{"formula": "HfNb2Si2", "case": "film, in (100) orientation,, about 10 Å thick, orientation given in the ordered crystal's axes, with tantalum in place of the outermost niobium", "xc": "mBEEF", "electron work function [eV]": 4.34}
{"formula": "CdSiSbAs", "sg": "I2_12_12_1, no. 24", "xc": "HSE06", "calculated band-gap energy [eV]": 0.89}
{"formula": "2H-Ag", "case": "substitutional iron, 1 out of 36", "xc": "r²SCAN+rVV10", "remark": "doubtful", "total magnetic moment per cell [μ_B]": 3.538}
{"formula": "KAuCdS2", "sg": "P2/c, no. 13", "xc": "r²SCAN+rVV10", "ΔH_f [eV/atom]": -0.86}